Calculated properties

[the study of doping limits (r²SCAN, against HSE06's band edges)] TaTi5CuO13 in Cm, No. 8: n-type doping limit below the conduction-band bottom = 1.53 eV
[r²SCAN, without spin-orbit coupling, averaged at 300 K, over all directions] GaAgSi3H2Br3 in P-1, No. 2: mean hole mass = 0.54 mₑ
[DFT (r2SCAN)] BiPd6Mg5(0 0 1) surface in P4/mmm, No. 123: work function = 4.34 eV
[DFT (r2SCAN)] Ba10CuB5N12 in P42/m: calculated band gap = 1.30 eV
[hybrid DFT (HSE06)] WHf15Zn16O48 in R3, No. 146: formation energy = -2.65 eV/atom
[DFT (r2SCAN)] V5O6 in P3_112, No. 151: largest atomic moment = 1.89 μB, magnetisation = 0.00 T, lead of parallel spins over the best other order = -270 meV per magnetic atom
[r²SCAN+rVV10] LuNaTe2 in R-3m, No. 166: formation energy = -1.49 eV/atom
[r²SCAN+rVV10] Pb5TlCs6Br18(1 0 1) surface in P-1, No. 2: surface energy = 0.23 J/m2
[G0W0 with spin-orbit coupling] Sc12Bi11SbO36 in P1, No. 1: calculated band gap = 3.91 eV
[r²SCAN, harmonic] BaSnAs2 in I4/mcm: lowest optical phonon at Γ (negative if imaginary) by r2SCAN = 53 cm⁻¹, highest phonon at Γ without the LO shift by r2SCAN = 218 cm⁻¹, lowest phonon among the waves that double the cell (negative if imaginary) by r2SCAN = 36 cm⁻¹, most imaginary phonon (negative, or 0 if there is none) by r2SCAN = 0 cm⁻¹, top of the phonon spectrum by r2SCAN = 218 cm⁻¹, mean phonon frequency by r2SCAN = 122 cm⁻¹
[r²SCAN+rVV10] ScGeTe3 in R-3: density = 5.36 g/cm³, energy above competing phases = -24 meV/atom, cohesive energy = 3.93 eV/atom
[DFT (r2SCAN)] NbMg2Na3O6 in Fddd, No. 70, neutral vacant Nb site, Nb-rich: formation energy = 16.89 eV
[DFT (r2SCAN)] Hg4Ag2Hf6N3(1 0 1) surface in C2/m, No. 12: work function = 3.86 eV
[r²SCAN+rVV10] AlGaCuAgS4(1 0 2) surface in I-4, No. 82: surface energy = 0.73 J/m2
[DFT (r2SCAN)] SnAg3Ge4P6 in I-42m, No. 121: shear modulus = 36 GPa, Young's modulus = 93 GPa
[r²SCAN, against HSE06's band edges] Ga4Ba3O9 in P-1, No. 2, Cu interstitial defect: defect's donor level, below the conduction-band bottom = 0.23 eV, defect's deepest level, from the nearer band edge = 0.80 eV, defect's acceptor level, above the valence-band top = 4.45 eV
[DFT (r2SCAN)] RuAg23LiSb7O32(1 1 0) surface in C2, No. 5 (remark: may be polar): surface energy = 0.68 J/m2
[hybrid DFT (HSE06)] Ni2CsTe3 in R-3m, No. 166: calculated least direct gap = 0.57 eV, calculated band gap with spin-orbit coupling = 0.50 eV
[hybrid DFT (HSE06)] K2TeO3 in P-3: calculated least direct gap = 4.98 eV
[DFT (r2SCAN)] AlTa4S8 in P63/mmc: bulk modulus = 95 GPa
[hybrid DFT (HSE06)] Zr15Pd2Mg31O64 in P1, No. 1: calculated band gap = 2.51 eV
[DFT (r2SCAN)] Cs5InTa6F36 in P1: shear modulus = 7 GPa, Young's modulus = 17 GPa
[vdW-DF3-opt2] Li2(NH3)Te in C2/m: formation energy = -0.64 eV/atom
[the study of a defect (r²SCAN, against HSE06's band edges)] ordered Sc0.25Al0.75N in Pmn2_1, No. 31, Cu interstitial defect: defect's formation energy in mid-gap, under the growth that favours it = 3.99 eV, mid-gap cost of interstitial Cu from its element = 3.99 eV
[r²SCAN+U+rVV10] TlCuSO5H in P2_1/m, No. 11 (remark: the magnetic order is undecided): largest atomic moment = 0.74 μB, magnetisation = 0.10 T, lead of parallel spins over the best other order = 0.0 meV per magnetic atom
[DFT (r2SCAN)] CuTi3O in Cmcm, No. 63: elongation of the equilibrium shape = 1.07, flatness of the equilibrium shape = 1.05, share of the equilibrium shape on its main form of face = 33 %, mean surface energy of the equilibrium shape = 2.05 J/m², formation energy of a 5 nm particle = -1.037 eV per atom, sphericity of the equilibrium shape = 0.95
[DFT (r2SCAN)] Ca3Li4Si2N6 in C2/m, No. 12: density = 2.87 g/cm³, energy above competing phases = -28 meV/atom, cohesive energy = 4.53 eV/atom
[the study of a defect (r²SCAN+rVV10, against HSE06's band edges, with one trapped carrier's self-interaction removed)] wurtzite BeS in P63mc, P on S's site: defect's formation energy in mid-gap, under the growth that favours it = 0.66 eV
[HSE06+D3] CdCl2·H2O in C2/m, No. 12: formation energy = -1.14 eV/atom [experimental value: CdCl2(H2O) (Pnma): formation enthalpy -164.13 kcal/mol (298 K)]
[DFT (r2SCAN)] SnInZnN3 in Pnnm, No. 58: magnetic moment = 0.00 μB/atom
[DFT (r2SCAN)] In2AgRh3Mn2 in Pmmn, No. 59: largest atomic moment = 4.09 μB, magnetisation = 0.83 T, size of the spin polarisation at Fermi level = 5 %, lead of parallel spins over the best other order = 19 meV per magnetic atom
[r²SCAN+rVV10] Sn2Ga4PtCs(1 0 2) surface in P4/mmm, No. 123: work function = 3.46 eV